DFT results

Compound & Space group & Functional & Remark & Result \\
\hline
tetragonal MnFeGa & I4mm & r²SCAN & doubtful: it relaxed to a cell whose proportions differ from the given one's by over 8% & net magnetic moment 2.12 μB per atom \\
PdAl2 & Fm-3m & r²SCAN & - & density of states within about 0.4 eV of the Fermi level 0.367 states/eV per atom \\